First-principles data

With r2SCAN+rVV10, we obtain for the reaction Co* + PF3(g) → Co(PF3)* at the added Co atom (originally bonded to 3 Co) on Co(0001) with an adatom (1.31 nm² cell) (remark: not checked against measurements; a state may be metastable) a reaction energy of the ligand's uptake of -1.26 eV.

With RPBE//rev-vdW-DF2, we obtain for the reaction CH2C* → CHC* + H* on Ir(111) a barrier height from the adsorbed reactant to the transition state of 1.55 eV.

Calculations on N dopant on the O site at the 180° (100) domain wall in orthorhombic Pca2_1 ZrO₂ (with the tetragonal pattern reversed and the polar layers in register, charge -1, defect at (0.25, 0.25, 0.25) of the non-polar parent's cell, 4-fold O site, one defect per 51 Å² of wall) with r2SCAN on r2SCAN+rVV10 geometries (remark: not checked against measurements; uncorrected for its images' field, which can attract the wall) yield a binding energy between defect and domain wall, Eb > 0 for attraction of -0.009 eV and an absolute energy difference between the two domains of 0.003 eV.

With rev-vdW-DF2, we obtain for CCHCHCC/Cu(111) a d(C_ads–Cu_surf), shortest of 1.92 angstrom, a longest intra-adsorbate C-C bond length of 1.41 angstrom and a longest C-H bond length in the adsorbate of 1.10 angstrom.

With r2SCAN+rVV10, we obtain for wurtzite Al₀.₇₅Sc₀.₂₅N with 8.33% Y on the cation sublattice (stress-free, one quasi-random Al32Sc12Y4N48 cell, single domain) a clamped-ion piezoelectric stress constant e33 of -0.50 C m⁻², an e33^int of 2.88 C m⁻² and an elastic constant C33 without internal-strain relaxation of 365 GPa.

Calculations on an In atom (bonded to 5 O; 3.79 Å from the defect) at interstitial H (charge +1; as a hydroxyl; nearest metals Zn at 2.4 Å, In at 2.5 Å, Zn at 2.5 Å, In at 2.6 Å and In at 2.6 Å) in amorphous In-Ga-Zn oxide (In:Ga:Zn = 4:2:3) with r²SCAN (remark: such values missed their lab check, which had only other elements; a learned potential made the glass; the sign means little, as η is near 1) yield a C_Q(¹¹⁵In) of -110 MHz and an asymmetry parameter of the nuclear quadrupole interaction of 0.92.

With GGA-PBEsol, we obtain for Br hopping between interstitial positions in Si (path: the lowest for long-range travel, charge +1) (remark: a change of spin could lower the barrier) an Em of 1.56 eV.

Calculations on Ru(0001), with a quarter layer of O in hcp hollows (2×2), after adsorbing 11.9 F per nm² (1.01 nm² cell) with rev-vdW-DF2//r2SCAN+rVV10 (remark: a rebuilt layer, which a real surface needn't reach; r2SCAN+rVV10 missed its lab check on level shifts) yield a φ of 7.73 eV and a work function change relative to the unmodified surface of 2.29 eV.